Simulation summary

Hf2ZrCN2 (space group No. 107) | PET-OMat-S (machine-learned potential) | heat of formation: -1.58 eV atom⁻¹
CaWS4 (space group I41/a) | SevenNet-0+D3(BJ) (machine-learned potential) | GH: 10.92 GPa | Young's modulus (Voigt–Reuss–Hill average): 29.94 GPa | C11: 62.21 GPa | C12: 34.82 GPa | C13: 28.03 GPa | C33: 47.11 GPa
CsCl-type InLa (space group No. 221) | AM05 | electronic density of states near the Fermi level (within about 0.2 eV): 0.573 states/eV per atom | mean Fermi speed: 3.381 10⁵ m/s | direction-averaged Drude plasma frequency: 3.091 eV | orientation-averaged ρλ product: 31.05 10⁻¹⁶ Ω m²
ScAl2N3 (space group No. 119), at p = 10 GPa | r2SCAN (remark: without LO-TO splitting) | maximum zone-center phonon frequency (no LO-TO splitting): 805 cm-1
NbVF6 (space group I4/mmm), +1.5% biaxial strain in the (001) plane | HSE06 | largest local magnetic moment (spin contribution): 2.440 Bohr magnetons | ΔE vs. the undeformed cell: 5.191 meV per atom | average of the two in-plane principal stresses (tension taken as positive): 3.201 GPa
ZrTiS4 (space group Imma) | r2SCAN | volume per atom: 21.8 Å³/atom
Ga2AlNAs2 (space group P3m1) | PBEsol | Debye characteristic temperature from elastic data: 342.2 K
MgMnNi4Au2N2 (space group No. 139), under biaxial strain of -1% in the (100) plane | r2SCAN+rVV10 (remark: not the ground state) | total magnetic moment per atom: 0.38 μB/atom